Simulation summary

orthorhombic Y2Cr2S5 [No. 29] | r²SCAN+rVV10 | volume 20 Å^3/atom
rhombohedral AuTiS2 [No. 166] | r²SCAN+rVV10 | volume 19 Å^3/atom
Mn5TeCl9 [P-3m1] | r²SCAN+rVV10 | volume 23 Å^3/atom
CaCr3O4 [Pm-3n] | r²SCAN+U | volume 11 Å^3/atom